Calculated properties

We ran LAK on r2SCAN geometries on an In atom (neighbours O at 2.06, 2.11, 2.12, 2.22 and 2.51 Å; nearest metal Ga at 2.94 Å; 5.33 Å from the defect) at an O vacancy (charge +1; the missing O was bonded to 1 In, 1 Ga and 2 Zn; nearest metals Ga at 1.9 Å, Zn at 2.0 Å, In at 2.5 Å, Zn at 2.6 Å and Zn at 3.3 Å) in amorphous InGaZnO4 (remark: not checked against measurements; a learned potential made the glass; it may ionize in a larger cell; the isotropic part lacks core polarization; this form is never the stable one in HSE06) and found that its isotropic ¹¹⁵In hyperfine coupling is 128 MHz, its principal ¹¹⁵In hyperfine value (smallest in size) is 126 MHz, its principal ¹¹⁵In hyperfine value (middle in size) is 126 MHz and its principal ¹¹⁵In hyperfine value (largest in size) is 130 MHz.